With PBEsol, we obtain for the (111) face of PPd2 (space group Fm-3m) (9.8 Å slab) a specific surface energy of 0.89 J/m².
With LDA, we obtain for the (110) face of AuBaScTe3 (space group Cmcm) (4.2 Å slab) (remark: doubtful: it includes the strain energy of another functional's geometry) a specific surface energy of 0.68 J/m².